* wurtz-stannite CdCu2S4Si: GGA-PBEsol (remark: doubtful) ε(0) 10.1
* BTaO4 (F-43m): r²SCAN (remark: without LO-TO splitting) top zone-centre optical mode 1163 cm^-1
* silver copper indium telluride (AgCuIn2Te4) (#82), at 3 GPa: GGA-PBEsol theoretical smallest direct gap 0.181 eV
* Mo3Ni intermetallic (#223), on the lattice of Ta3Ni: GGA-PBEsol lowest optical phonon frequency at Γ (imaginary shown as negative) 89.32 cm^-1
* tantalum niobium carbide (TaNbC2) (#59): HSE theoretical VBM–CBM gap 0.00 eV
* CaFe2SiP (I4mm): HSE electronic density of states near the Fermi level (within about 0.2 eV) 0.368 states/eV per atom
* As2MgO6 (#162), -0.8% uniaxial strain along [11-20]: LDA mean atomic volume 10.0 A^3/atom
* LiAgCu (Imm2): HSE E_f -0.06 eV per atom
* La2O2Sb (#139): OFR2 mean atomic volume 22.3 A^3/atom
* barium oxide (BaO2) (#225): optPBE-vdW (remark: doubtful: a missing or small moment may come from starting with too little spin, or none) electronic density of states near the Fermi level (within about 0.2 eV) 3.184 states/eV per atom, Fermi-surface average of vF 1.083 10⁵ m/s, relative energy E_rel (reference: I4/mmm structure) 804.7 meV/atom
* cesium rubidium selenide (CsRbSe) (#216): HSE theoretical smallest direct gap 3.066 eV
* BaN2Se2Sr4 (#12): r²SCAN+D3(BJ) E_f -1.40 eV per atom
* gallium aluminum antimonide (Ga5Al3Sb8) (#38): TM harmonic average of the effective mass of holes over crystal directions 0.113 m_e
* Ga2O5Si (#58): GGA-PBEsol E_f -2.27 eV per atom
* YZr3 intermetallic (#25): sX-LDA theoretical VBM–CBM gap 0.00 eV
* Hg3Mg2S4Se (#160): HSE (remark: without LO-TO splitting) top zone-centre optical mode 364 cm^-1
* Ba2AgAuO4 (C2/m), +1.12% shear strain between [100] and [001]: TASK theoretical smallest direct gap 1.420 eV
* B2 AlCo, +2% biaxial strain in the (111) plane: MS2 electronic density of states near the Fermi level (within about 0.2 eV) 0.414 states/eV per atom, Fermi-surface average of vF 2.590 10⁵ m/s, E_strained − E_unstrained 10.79 meV/atom, mean biaxial stress (tension positive) 8.648 GPa
* YHfZr2 intermetallic (#123): GGA-PBEsol electronic density of states near the Fermi level (within about 0.2 eV) 1.520 states/eV per atom, Fermi-surface average of vF 3.595 10⁵ m/s, G_Hill 37.02 GPa, Hill Young's modulus EH 96.41 GPa, C11 113.1 GPa, C12 66.20 GPa
* titanium zinc nitride (Ti2ZnN) (#166): GGA-PBEsol lowest optical phonon frequency at Γ (imaginary shown as negative) 130.1 cm^-1, ρab (phonon-limited, 300 K) 33.49 micro-ohm cm, c-axis electron-phonon resistivity at 300 K 39.37 micro-ohm cm, EPC constant λ 0.546, electronic mean free path ℓ at 300 K 3.762 nm
* sodium lanthanum ruthenium oxide (NaLa2RuO6) (#12): GGA-PBEsol (remark: not the ground state) E_f -2.40 eV per atom
* K4Sr4AsPBi2 (I4mm): GW (G₀W₀@HSE06) theoretical smallest direct gap 1.407 eV
* TaIr2Ga intermetallic (#123): PET-OMat-S (machine-learned potential) mean atomic volume 15.2 A^3/atom
* Bi2O7Te2 (#12): r²SCAN shortest Te nearest-neighbour distance 1.897 Å, longest Te–X distance (X = first-shell neighbor) 2.219 Å